tetragonal magnesium telluride (No. 136), P = 0.5 GPa by DFT (PBEsol) (remark: without LO-TO splitting) → highest zone-center phonon frequency 276 cm-1
rhombohedral CsZn2BO3Cl2 (No. 155) by DFT (PBEsol) → elastic constant C13 21.49 GPa, elastic constant C33 30.93 GPa, elastic constant C44 7.35 GPa, Poisson's ratio (Hill average) 0.328, longitudinal speed of sound in a polycrystal 4.095 km/s, transverse speed of sound in a polycrystal 2.073 km/s
cubic RbCsS (No. 216) by DFT (PBEsol) → volume 40.3 Å³/atom
Sc2PbS4 (R-3m) by r2SCAN+D3(BJ) → density 3.954 g/cm³, mean distance to the nearest neighbour 2.541 Å, lattice constant a 3.786 Å, mean distance from the Pb site to its 6 nearest neighbours 2.675 Å; vs lab value: Sc2PbS4 (orthorhombic): density = 4.711 g/cm³ (X-ray density)
rhombohedral ordered MgS0.5Te0.5 (No. 160) by AM05 → computed band gap 1.53 eV
LaNi2Sn (R-3m) by r2SCAN meta-GGA (remark: doubtful) → Drude plasma energy (along c) 3.410 eV
In2Al3GaAs4Sb2 (Cm) by r2SCAN meta-GGA → mean distance from Ga to its 4 nearest neighbours 2.563 Å, mean distance from Al to its 4 nearest neighbours 2.548 Å
hexagonal Y2ScSi6 (No. 191) by LAK (remark: doubtful) → density of states within about 0.2 eV of the Fermi level 0.543 states/eV per atom